formula, space group, system, measured, method, remark, result
ordered Sn0.5Si0.5O2, C2221, -, -, DFT-PBEsol, doubtful: it includes the strain energy of another functional's geometry, formation energy -2.1 eV per atom
Ni1 P4 Si3, Fmm2, "point defect Li(i)^0, +0.75% biaxial (110) strain, 32-atom supercell, elemental reference states", -, WC, doubtful: it includes the strain energy of another functional's geometry, energy of formation 0.4 eV
ordered Ta0.75Nb0.25AsO5, Pm, -, -, DFT-PBE, -, "energy of mixing ΔE_mix (reference states: TaAsO5 and NbAsO5, both in space group Pnma) -0.026 meV/atom"
PdAg2ZnAl4, Amm2, -, -, DFT-PBE, -, density of states within about 0.2 eV of the Fermi energy 0.237 states/eV per atom
ordered Ga0.5AlIn0.5O3, Cm, -, -, PBE+D3(BJ), doubtful: it includes the strain energy of another functional's geometry, "energy of mixing ΔE_mix (reference states: GaAl3O6 and GaIn3O6, both in space group Cm) 60.44 meV/atom"
ordered In0.5Ga0.5As0.5Sb0.5, P3m1, -, -, DFT-PBE, -, unit cell dimension a 4.365 Å; c lattice constant 7.197 Å; mass per unit volume 5.330 g/cm3; mean nearest-neighbour distance 2.596 Å; smallest interatomic separation 2.512 Å
ordered Ga0.5Al0.5N (11-20) surface, P3m1, film 4.7 angstroms in thickness, -, DFT-PBE, -, calculated E_g 1.7 eV
Cr1 P2 V1, Imm2, -, -, DFT-PBE, -, density of states within about 0.2 eV of the Fermi energy 0.617 states/eV per atom; avg. Fermi velocity v_F 2.831 10⁵ m/s
Mg1 Mn1 O8 Rh4, F-43m, -, -, DFT-PBE, -, "maximum spin magnetic moment on a single atom 4.243 Bohr magnetons; energy of mixing ΔE_mix (reference states: MgRh2O4 and MnRh2O4, both in space group Fd-3m) -0.548 meV/atom"
C2 Si1 Ti1 (11-20) surface, P3m1, film 6.5 angstroms in thickness, -, PW91, -, calculated direct band gap 0.851 eV
ordered BiBr0.5I2.5, Cm, -, -, PET-OMAD-S+D3(BJ) (machine-learned potential), -, V/N 37 Å³/atom
ordered Zr0.5Ti0.5Si (010) surface, Pmn21, film 13.4 angstroms in thickness, -, r2SCAN+SOC, doubtful: it includes the strain energy of another functional's geometry, surface formation energy 2.6 J m⁻²
Ta2NbN3, P-62c, -, -, DFT-PBEsol, without LO-TO splitting, maximum zone-center phonon frequency (no LO-TO splitting) 687 1/cm
In2Ga2P2SbAs, Pm, -, -, DFT-PBEsol, -, bulk modulus 62 GPa
Nb3 O2 S2, Pm, -, -, DFT-PBEsol, -, V/N 16 Å³/atom
ordered In1.5Ga1.5BN4, Cm, -, -, r2SCAN+rVV10, doubtful: it includes the strain energy of another functional's geometry, formation energy -0.3 eV per atom
ordered Sn0.5Ge0.25Si0.25, P-4m2, "point defect Si(Ge)^0, 32-site supercell", -, DFT (r2SCAN), -, average outward displacement of the defect's nearest neighbors -0.034 Å; largest displacement magnitude among host-lattice atoms 0.034 Å
Cd1 Mn1 S1 Se1 (11-20) surface, R3m, film 5.7 angstroms in thickness, -, DFT (LDA), not the ground state; doubtful: it includes the strain energy of another functional's geometry, surface formation energy 0.8 J m⁻²
hcp Co, P63/mmc, "(0001) surface, 4.0 Å film", "work function 5.2 eV (single crystal, (0001) face, angle-resolved photoemission)", DFT (LDA), -, E_vac − E_F 3.8 eV
Ta4C3, R3m, "Cl substituting for C (site 1 of 3), 1 in 12", -, MACE-MPA-0 (machine-learned potential), -, substitutional energy 3.9 eV
ordered MoSe0.5Te1.5, P-3m1, -, -, rev-vdW-DF2, -, unit cell dimension a 3.476 Å; c lattice constant 27.66 Å
B4 Co1 Lu2 Ru5, Cmmm, -, -, DFT-PBEsol, -, calculated E_g 0.0 eV
I1 Sb1 Se1, Pnma, "point defect F(i)^0, 24-site supercell", -, r2SCAN+D3(BJ), -, largest displacement magnitude among host-lattice atoms 0.508 Å
Cu3TaSeS3, R3m, -, -, DFT-PBEsol, -, "hole effective mass (harmonic mean over directions) 0.686 m_0; energy of mixing ΔE_mix (reference states: Cu3TaS4 and Cu3TaSe4, both in space group P-43m) -3.135 meV/atom; Voigt–Reuss–Hill shear modulus 26.97 GPa; modulus of elasticity (Hill average) 67.14 GPa; ω_max(Γ) of the simulation cell 411.6 1/cm; Poisson's ratio ν_H in the Hill approximation 0.245"